| Compound | Space group | Theory | Remark | Incompressibility [GPa] |
|---|---|---|---|---|
| Na2LaScSeS3 | Pm, No. 6 | MACE-MPA-0 (machine-learned potential) | - | 40 |
| Ta2Co3Cu | R-3m | r2SCAN | doubtful: the cells may be in different spin or electronic states, so their differences needn't come from the stated change | 254 |
| ordered Ga0.2Al0.8Sb | R3m, No. 160 | PBEsol | - | 53 |
| Sr2LuSbO6 | C2/m, No. 12 | SevenNet-0 (machine-learned potential) | - | 138 |
| Lu2NbPO8 | P-42m, No. 111 | MACE-MPA-0+D3(BJ) (machine-learned potential) | - | 176 |
| PdTeO3 | P21/m, No. 11 | rVV10 | - | 44 |
| Ta4MoPd | P4/mmm, No. 123 | PBEsol | - | 227 |
| NbSi3CGe3 | Pmm2, No. 25 | GFN1-xTB (tight binding) | - | 87 |